We ran RPBE on rescaled r²SCAN geometries on a free-standing 1.75 nm thick (0001) film of MoP in P-6m2 (11 atomic layers, both faces Mo-terminated, with 5.5 H atoms/nm² adsorbed in an ordered layer on the top face, 300 K, current along [1-100]) (remark: not checked against measurements) and found that its ballistic conductance per unit width for a Fermi level shift of -0.2 eV is 13.9 G₀/nm, its ballistic conductance per unit width for a Fermi level shift of -0.1 eV is 12.7 G₀/nm, its ballistic conductance per unit width for a Fermi level shift of +0.1 eV is 12.7 G₀/nm and its ballistic conductance per unit width for a Fermi level shift of +0.2 eV is 13.3 G₀/nm.

When a free-standing 1.77 nm thick (10-10) film of WC in P-6m2 (14 atomic layers, unlike faces with the top one C-terminated, 300 K, current along [0001]) is calculated with r²SCAN (remark: not checked against measurements; magnetic here, unlike the bulk, perhaps spuriously; functionals differ widely on its moments; another spin state competes), the ballistic conductance per unit width is 10.2 G₀/nm, the ballistic conductance per unit cross-sectional area is 0.445 ×10¹⁵ S/m², the ballistic conductance per unit area relative to bulk is 2.01, the conductivity ratio σ/σ$_{bulk}$ assuming equal, constant relaxation times is 1.60 and the ratio of majority-spin to total ballistic conductance is 48 %.

When a freestanding 1.05-nm-thick (110)-oriented thin film of ruthenium aluminide (RuAl) in Pm$\bar{3}$m, cubic (5 atomic layers thick, [1$\bar{1}$0] transport direction, T = 300 K) is calculated with RPBE on rescaled r²SCAN geometries (remark: not checked against measurements; functionals differ widely on its moments), the ballistic conductance per unit width is 12.5 G₀/nm, the ballistic conductance per unit cross-sectional area is 0.907 ×10¹⁵ S/m², the ballistic conductance per unit area relative to bulk is 0.683 and the conductivity ratio σ/σ$_{bulk}$ assuming equal, constant relaxation times is 0.524.

We ran r²SCAN on a freestanding 0.99-nm-thick (110)-oriented thin film of copper dialuminide (CuAl$_{2}$) in I4/mcm, tetragonal (atomic layers: 9, termination: Al on both faces, as-cut spacing to next Al layer: 1.35 Å, adsorbate: ordered O on top face, coverage: 4.9 atoms/nm², temperature: 300 K, transport direction: [1$\bar{1}$$\bar{1}$]) (remark: not checked against measurements) and found that its ballistic conductance per unit width is 7.56 G₀/nm, its ballistic conductance per unit cross-sectional area is 0.592 ×10¹⁵ S/m², its ballistic conductance per unit area relative to bulk is 0.620, its conductivity ratio σ/σ$_{bulk}$ assuming equal, constant relaxation times is 0.410 and its ballistic conductance relative to the clean film along the same crystal direction is 0.632.

We ran r²SCAN on a freestanding 0.76-nm-thick (100)-oriented thin film of rhodium (Rh) in Fm$\bar{3}$m, cubic (4 atomic layers thick, top surface covered by an ordered chlorine overlayer at 6.9 atoms nm⁻², T = 300 K, current ∥ [001]) (remark: not checked against measurements) and found that its ballistic conductance per unit width for a Fermi level shift of -0.2 eV is 17.0 G₀/nm, its ballistic conductance per unit width for a Fermi level shift of -0.1 eV is 16.0 G₀/nm, its ballistic conductance per unit width for a Fermi level shift of +0.1 eV is 13.6 G₀/nm and its ballistic conductance per unit width for a Fermi level shift of +0.2 eV is 13.2 G₀/nm.

When a free-standing 0.42 nm thick (111) film of RuSi in Pm-3m (5 atomic layers, both faces Si-terminated, 300 K, current along [1-21]) is calculated with PBEsol + non-self-consistent spin-orbit coupling on rescaled r²SCAN geometries (remark: not checked against measurements), the ballistic conductance per unit width is 4.87 G₀/nm, the ballistic conductance per unit cross-sectional area is 0.898 ×10¹⁵ S/m², the ballistic conductance per unit area relative to bulk is 2.07 and the conductivity ratio σ/σ$_{bulk}$ assuming equal, constant relaxation times is 1.30.

When a freestanding 1.48-nm-thick (110)-oriented thin film of AlIr in Pm$\bar{3}$m, cubic (7 atomic layers thick, [001] transport direction, T = 300 K) is calculated with PBEsol + non-self-consistent spin-orbit coupling on rescaled r²SCAN geometries (remark: not checked against measurements), the ballistic conductance per unit width for a Fermi level shift of -0.2 eV is 12.3 G₀/nm, the ballistic conductance per unit width for a Fermi level shift of -0.1 eV is 11.6 G₀/nm, the ballistic conductance per unit width for a Fermi level shift of +0.1 eV is 10.2 G₀/nm and the ballistic conductance per unit width for a Fermi level shift of +0.2 eV is 9.38 G₀/nm.

We ran PBEsol on rescaled r²SCAN geometries on a freestanding 1.24-nm-thick (111)-oriented thin film of nickel disilicide (NiSi$_{2}$) in Fm$\bar{3}$m, cubic (slab of 12 atomic planes cleaved to leave Si 0.78 Å above the underlying Ni plane on each face, conduction along [1$\bar{2}$1] at 300 K) (remark: not checked against measurements) and found that its ballistic conductance per unit width for a Fermi level shift of -0.2 eV is 6.69 G₀/nm, its ballistic conductance per unit width for a Fermi level shift of -0.1 eV is 6.98 G₀/nm, its ballistic conductance per unit width for a Fermi level shift of +0.1 eV is 10.0 G₀/nm and its ballistic conductance per unit width for a Fermi level shift of +0.2 eV is 10.3 G₀/nm.